Computed values

hexagonal boron nitride, C-on-B substitution complexed with a C-on-B substitution, at the measured lattice, charge +1, spin 1/2, about C2v symmetry, nucleus: B with 3 N at 1.43 to 1.46 Å, 2.46 Å from the atom with the most spin by DFT-HSE06 (remark: in a test radical the isotropic part was over 25% off the all-electron value) → a$_{iso}$(¹¹B) -3.49 MHz, A$_{dip}$(¹¹B) (A∥ = A$_{iso}$ + 2A_dip) -0.71 MHz